Computed values

Crystal & Symmetry & System & Theory & Remark & Result \\
\hline
ordered Ta0.5Nb0.5RuCu2 & Pmm2, orthorhombic & +1% uniaxial strain along [001] & GGA-PBEsol & - & density of states N(E) averaged over approximately EF ± 0.2 eV 0.678 states/eV per atom; strain energy per atom 0.519 meV atom⁻¹; σ_uniaxial (tensile > 0) 1.185 GPa \\
TcF6 & R-3 & - & rVV10 & doubtful: a missing or small moment may come from starting with too little spin, or none & density of states N(E) averaged over approximately EF ± 0.2 eV 1.747 states/eV per atom \\